Computed values

LAK on r2SCAN geometries predicts that an O atom (bonded to 2 Ga and 1 Zn; 3.70 Å from the defect) at interstitial H (charge -1; as a hydroxyl; nearest metals Ga at 2.5 Å, In at 2.6 Å, Zn at 2.8 Å, In at 3.0 Å and In at 3.1 Å) in low-density a-InGaZnO4 model with ρ = 5.24 g·cm⁻³ (remark: such values missed their lab check; a learned potential made the glass; metals trap two of the electrons, and in HSE06 such forms are almost never as stable as charge +1) has a ¹⁷O C_Q of 4.64 MHz.